Computed values

PSeCl (R3m) was studied in DFT (LDA), where its computed band gap equals 0.77 eV.
La₂Co₂NiPtAs₄ (C222) was studied in DFT-PBEsol, where its density equals 9.021 g/cm³, its mean distance to the nearest neighbour equals 2.495 Å, its lattice constant a equals 5.735 Å, its lattice constant b equals 10.64 Å, its lattice constant c equals 5.728 Å and its mean distance from Ni to its 4 nearest neighbours equals 2.289 Å.
In₃NAs₂ (P3m1) ((101̄0) biaxial strain, ε = +2%) was studied in DFT-HSE06, where its volume equals 24.3 Å³/atom.
Cd3GeN (Pm-3m) was studied in DFT-r2SCAN (remark: without LO-TO splitting), where its highest zone-center phonon frequency equals 393 cm-1.
MgCd₂S₂Te (Imm2) was studied in DFT-HSE06, where its computed band gap equals 2.03 eV.
Within DFT (LDA), MnSn2 (I4/mcm) is found to have a net magnetic moment of 0.78 μB/atom.
Ga₄AlAs₅ (R3m) was studied in PET-MAD-S 1.6+D3(BJ) (machine-learned potential), where its formation energy equals -0.47 eV/atom.
ScNbRuFe (F4̄3m) was studied in DFT-HSE06 (remark: without LO-TO splitting), where its highest zone-center phonon frequency equals 293 cm-1.
Ti2Nb2SeS (Imma) (+3.38% shear strain between [010] and [001]) was studied in r2SCAN+D3(BJ) (remark: without LO-TO splitting), where its highest zone-center phonon frequency equals 334 cm-1.
Within DFT-HSE06, MoSi2-type Ti₂Zn is found to have a density of states within about 0.4 eV of the Fermi level of 0.533 states/eV per atom and a highest zone-centre vibration of the computed cell of 308.1 cm⁻¹.
Nb₃CuAg (I4mm) was studied in DFT-PBEsol (remark: doubtful: it relaxed to a cell whose proportions differ from the given one's by over 8%), where its density of states within about 0.4 eV of the Fermi level equals 0.617 states/eV per atom, its highest zone-centre vibration of the computed cell equals 250.6 cm⁻¹ and its energy of mixing from Nb3Cu2 and Nb3Ag2 in the I4/mmm structure equals 9.225 meV/atom.
Within r2SCAN+D3(BJ), In₂Ga₂S₃Se (P3m1) (at a pressure of 3 GPa) is found to have a lowest optical phonon at the zone centre (negative if imaginary) of 29.73 cm⁻¹.
CrRh₂ (Cmcm) was studied in SevenNet-0 (machine-learned potential) (remark: doubtful: it relaxed to a cell whose proportions differ from the given one's by over 8%), where its bulk modulus equals 234 GPa.
Y3PtGa3Si2 (P-62m) was studied in DFT-PBEsol, where its elastic constant C33 equals 188.0 GPa, its elastic constant C44 equals 87.01 GPa, its Poisson's ratio (Hill average) equals 0.282, its longitudinal speed of sound in a polycrystal equals 4.803 km/s, its transverse speed of sound in a polycrystal equals 2.648 km/s and its elastic Debye temperature equals 330.6 K.
HfZr3B4 (Cm) was studied in DFT-PBEsol, where its formation energy equals -0.74 eV/atom.
Within DFT-r2SCAN, NaCuS (P6̄m2) is found to have a formation energy of -0.80 eV/atom.
Within MACE-MPA-0 (machine-learned potential), BaLiSn (P6₃/mmc) is found to have a shear modulus (Hill average) of 12.56 GPa, a Young's modulus (Hill average) of 27.61 GPa, an elastic constant C11 of 35.91 GPa, an elastic constant C12 of 5.96 GPa, an elastic constant C13 of 5.65 GPa and an elastic constant C33 of 11.48 GPa.
Within SevenNet-0 (machine-learned potential), Ba₂Ca₂As₂O (I4/mmm) is found to have a volume of 27.3 Å³/atom.
Cs₃AuBr₂ (I4/mmm) was studied in DFT-r2SCAN, where its lowest optical phonon at the zone centre (negative if imaginary) equals 16.58 cm⁻¹, its mean electronic relative permittivity equals 2.810, its long-wavelength refractive index (mean over directions) equals 1.676 and its birefringence (extraordinary less ordinary index) equals -0.025.
Ga₄AlSbAs₄ (R3m) was studied in MACE-MPA-0 (machine-learned potential) (remark: without LO-TO splitting), where its highest zone-center phonon frequency equals 325 cm-1.
Within PET-MAD-S 1.6 (machine-learned potential), KAlSbH (R3m) is found to have a volume of 26.1 Å³/atom.
Within r2SCAN+D3(BJ), Sr₃Al₂As₄ (C2/c) is found to have a computed smallest direct gap of 1.545 eV.
ScAlF₆ (Fm3̄m) was studied in DFT-r2SCAN (remark: doubtful), where its hole mass (harmonic mean over directions) equals 2.998 m_e.
Within DFT-HSE06, Pb₃SnSe₄ (R3̄m) ((0001) biaxial strain, ε = -2%) is found to have a volume of 28.2 Å³/atom.
Within DFT-PBEsol, SnPbCd2SeTe3 (Pm) (remark: doubtful) is found to have a mean electronic relative permittivity of 12.30 and a long-wavelength refractive index (mean over directions) of 3.506.
reidite (zirconium silicate) was studied in AM05, where its computed smallest direct gap equals 4.267 eV.
Within WC, ScInAlN₃ (P3m1) is found to have a computed smallest direct gap of 2.142 eV.
ZrTaNb₂N₄ (Pmm2) was studied in PBEsol+DMFT, where its computed band gap equals 0.00 eV.
Ac₂O₂Se (P3̄m1) was studied in MACE-MPA-0+D3(BJ) (machine-learned potential), where its volume equals 22.0 Å³/atom.
In₂Al₃P₄Sb (R3m) ((112̄0) biaxial strain, ε = +1%) was studied in DFT-HSE06, where its computed smallest direct gap equals 1.111 eV, its energy relative to the unstrained cell equals 2.257 meV/atom and its mean in-plane stress, positive in tension equals 1.482 GPa.
Within DFT-r2SCAN, La₆Cu₃Ni (Amm2) (uniaxial strain ∥ [010]: -0.5%) is found to have a density of states within about 0.2 eV of the Fermi level of 0.957 states/eV per atom, an energy relative to the unstrained cell of 0.102 meV/atom and a uniaxial stress, positive in tension of -0.229 GPa.
As measured, unstrained MnNiO3 (R-3) has an ordered moment of 2.2 μB (for Mn, neutron diffraction). Within MGGAC, ilmenite-type MnNiO₃ (R3̄) (-3% (0001) biaxial strain, out-of-plane dimension fixed) is found to have a largest spin moment on one atom of 2.659 μB.